PBEsol predicts that Si: silicon with 1 B and 1 C added, in charge state +1, structure 4bbdd0 has an energy from the start of -0.43 eV.

PBEsol gives SiC: 4H-SiC with 3 C, 1 P and 1 H added, and 1 Si removed, in charge state +1, structure b07de2 an energy from the start of 0.47 eV.

PBEsol predicts that SiO2: α-quartz with 1 B added, and 1 O and 1 Si removed, in charge state −1, structure 33d2df has an energy from the start of -0.83 eV.

r²SCAN gives (1Cl + 2Cu + 1S)/Cu(111) in geometry 571012 an energy from the start of -0.69 eV.

PBEsol predicts that HfO2: monoclinic HfO2 with 1 N and 1 O added, in charge state −1, structure 8da005 has an energy from the start of 0.80 eV.

PBEsol gives ZrO2: monoclinic ZrO2 with 2 Cl and 1 F added, and 2 O removed, in charge state +1, structure e663b3 an energy from the start of 0.32 eV.

PBEsol gives GaN: GaN with 3 Be and 2 H added, and 3 Ga removed, in charge state −1, structure f7695b an energy from the start of -1.43 eV.

PBEsol gives Al2O3: α-Al2O3 with 2 N added and 1 O removed, in charge state −2, structure 80a008 an energy from the start of -1.97 eV.

r²SCAN gives WS2: monolayer WS2 with 1 S and 3 H added, structure 7e7ae8 an energy from the start of -2.39 eV.

PBEsol predicts that InSe: monolayer InSe with 1 Au and 2 O added, and 1 Se removed, structure 43bd14 has an energy from the start of -1.67 eV.

PBEsol predicts that InP: InP with 1 P, 1 Si, 1 Zn and 1 H added, and 2 In removed, structure b08dfa has an energy from the start of -2.85 eV.